Computed values

## rock-salt barium monoselenide (Fm3̄m)
DFT (LDA) results
hole mass (harmonic mean over directions): 0.453 m_e

## rock-salt sodium bromide, (110) biaxial strain, ε = -1%
DFT (LDA) results
hole mass (harmonic mean over directions): 1.001 m_e
energy relative to the unstrained cell: 0.788 meV/atom
mean in-plane stress, positive in tension: -0.521 GPa

## rock-salt NaF (Fm-3m), -1% uniaxial strain along [110]
r2SCAN+D4 results
hole mass (harmonic mean over directions): 2.396 m_e
energy relative to the unstrained cell: 0.407 meV/atom
uniaxial stress, positive in tension: -0.950 GPa

## antifluorite Li2Se (Fm-3m)
DFT-r2SCAN results
hole mass (harmonic mean over directions): 0.619 m_e

## Al₂AsInP₂ (I4̄m2)
SCAN results
hole mass (harmonic mean over directions): 0.277 m_e
shear modulus (Hill average): 33.52 GPa
Young's modulus (Hill average): 88.15 GPa
elastic constant C11: 146.7 GPa
elastic constant C12: 32.54 GPa

## w-boron nitride
non-SCC DFTB (tight binding) results
hole mass (harmonic mean over directions): 0.801 m_e

## RbICl2 (R-3m), on the lattice of CsICl2
TPSS results
hole mass (harmonic mean over directions): 1.574 m_e

## zinc-blende Si₀.₅Ge₀.₅, (001)-plane biaxial strain: +1%, cell clamped out of plane
GLLB-SC results
hole mass (harmonic mean over directions): 0.160 m_e

## 6H-SiC (P63mc), +1.5% uniaxial strain along [0001]
PBE+D3(BJ) results
hole mass (harmonic mean over directions): 0.704 m_e
energy relative to the unstrained cell: 3.514 meV/atom
uniaxial stress, positive in tension: 7.887 GPa
lab value: SiC (6H, P63mc): hole mass = 1 m_e (p-type, Hall measurements)

## cuprite red copper oxide, pressure: 16 GPa
TPSS results
hole mass (harmonic mean over directions): 0.269 m_e
lab value: Cu2O (Pn-3m) at ambient pressure: hole mass = 0.61 m_e

## zinc-blende indium monophosphide, +2.4% uniaxial deformation along [110]
TPSS results
hole mass (harmonic mean over directions): 0.108 m_e
lab value: unstrained InP (F-43m): hole mass = 0.64 m_e (density-of-states)

## caesium silver antimony chloride double perovskite, pressure: 4 GPa
DFT-PBE results
hole mass (harmonic mean over directions): 0.336 m_e

## zinc-blende ZnSe (F-43m), -0.75% biaxial strain in the (001) plane
DFT-PBE results
hole mass (harmonic mean over directions): 0.222 m_e
energy relative to the unstrained cell: 0.751 meV/atom
mean in-plane stress, positive in tension: -0.568 GPa
lab value: unstrained ZnSe (zincblende, F-43m): hole mass = 0.6 m_e (300 K)

## stishovite (silicon(IV) oxide), pressure: 8 GPa
DFT (LDA) results
hole mass (harmonic mean over directions): 1.177 m_e

## B1 barium monotelluride, (110) biaxial strain, ε = -1%
DFT-PBEsol results
hole mass (harmonic mean over directions): 0.359 m_e
shear modulus (Hill average): 18.22 GPa
Young's modulus (Hill average): 46.38 GPa
energy relative to the unstrained cell: 1.722 meV/atom
mean in-plane stress, positive in tension: -0.623 GPa

## vacancy-ordered double perovskite cesium chlorostannate
DFT (LDA) results
remark: doubtful
hole mass (harmonic mean over directions): 1.626 m_e